Computed values

## ScIn7N8 [C2/m], C substituting for N (site 1 of 4), 1 in 16
PBEsol results
substitutional energy: 3.24 eV